First-principles data

formula & space group & case & functional & remark & result \\
\hline
Sc3InO & Pmmm & - & GGA-PBEsol & - & formation enthalpy -1.5 eV/atom \\
MgZn$_{3}$S$_{2}$Se$_{2}$ & R3m & -0.5% strain applied along the [0001] axis & GGA-PBEsol & without LO-TO splitting & maximum zone-center phonon frequency (no LO-TO splitting) 378 cm-1 \\